Simulation summary

optB88-vdW gives BaSrHfTiO6 [Pmm2] (-4.5% biaxial strain in the (001) plane, other dimensions held) a theoretical smallest direct gap of 2.961 eV.